gaseous Co2(CO)8, name: dicobalt octacarbonyl / r²SCAN-D4//ωB97X-D3(BJ) (remark: not checked against measurements; the double hybrid and the other functionals disagree) / adiabatic electron affinity (AEA): 2.42 eV
gaseous Co(CO)2(SMe2), name: dicarbonyl(dimethyl sulfide)cobalt / ωB97M-V//ωB97X-D3(BJ) (remark: not checked against measurements) / adiabatic electron affinity (AEA): 0.56 eV
gaseous Mo(CO)5(PMe3), name: pentacarbonyl(trimethylphosphine)molybdenum / ωB97M-V//ωB97X-D3(BJ) (remark: not checked against measurements) / AEA to a weakly bound anionic complex of fragments: 0.09 eV / anion vertical detachment energy (anion consists of loosely bound fragments): 2.13 eV
gaseous AlCl2(iPr-amd), name: dichloro(N,N'-diisopropylacetamidinato)aluminium / r²SCAN-D4//ωB97X-D3(BJ) (remark: not checked against measurements; the ion is at best metastable; a dipole-bound anion wouldn't show in this basis) / adiabatic electron affinity (AEA): 0.07 eV